PdRbF3 [R-3m] was studied in hybrid DFT (HSE06), where its magnetic moment per atom equals 0.20 μB per atom.
LuCsF4 [Fd-3m] was studied in PBE0, where its theoretical Eg^dir equals 6.77 eV, its density equals 6.08 g cm⁻³ and its ΔE vs. competing phases equals 246 meV per atom.